Within r2SCAN with spin-orbit coupling, PbC2NH8I2Br [P1, triclinic] is found to have a spin splitting at the conduction edge in r2SCAN of 244 meV, a linear coefficient of the conduction edge's spin splitting in r2SCAN of 2.22 eV Å, a share of Rashba's pattern in the conduction edge's spins in r2SCAN of 47 %, a share of the conduction edge's spins on one axis in r2SCAN of 54 %, an overall share of the conduction edge's spins on one axis in r2SCAN of 51 % and a valley splitting of the valence edge in r2SCAN of 0.000 meV.